Computed values

Compound & Space group & Theory & Result \\
\hline
Ba2Zn7Al & No. 115 & PET-OMat-S (machine-learned potential) & cell volume per atom 22.8 A^3/atom \\
Hg3ZnTe4 & No. 160 & GGA-PBEsol & stiffness matrix element C44 13.88 GPa; Poisson's ratio (Voigt–Reuss–Hill average) 0.341; aggregate compressional wave velocity VP 2.933 km/s; transverse wave speed cT in a polycrystalline solid 1.441 km/s; Debye temperature (elastic) 150.3 K \\